Compound; Symmetry; System; Method; Remark; Conduction band minimum below the vacuum level [eV]; measured
Tl4H3F; -; free-standing 2D crystal; DFT (PBE); doubtful; 3.37; -
SrZrO3; Pnma; (001) surface, 8.6 Å film; HSE06@PBE; -; 1.73; -
monoclinic Al2AsN; #8; (010)-oriented surface, 3.6 Å film; DFT-LDA; -; 3.26; -
monoclinic ordered Sb2S1.5Se1.5; #10; free-standing 2D crystal, 3 layers; DFT-LDA; -; 5.09; -
orthorhombic Ga2AlAsSb2; #44; (100)-oriented surface, 4.3 Å film; HSE06@PBE; -; 3.89; -
cubic potassium borohydride; #216; (110)-oriented surface, 9.5 Å film; DFT (r2SCAN); -; 0.71; -
ordered Hf0.5Zr0.5S2; -; free-standing 2D crystal; DFT (PBE); -; 5.25; -
zinc-blende aluminum arsenide; -; (110)-oriented surface, 10.1 Å film; DFT (PBEsol); -; 4.67; AlAs (zincblende, F-43m): electron affinity = 3.5 eV (298 K)
thenardite (sodium sulfate); -; (010)-oriented surface, 7.3 Å film; DFT (PBEsol); -; 2.03; -
ZrTiSeSO4; -; sheet; HSEsol; doubtful; 4.65; -
tetragonal Cd2ZnS3; #119; (100)-oriented surface, 6.1 Å film; DFT (PBE); -; 4.07; -
hafnium disulfide; -; free-standing 2D crystal; DFT (PBEsol); -; 5.92; -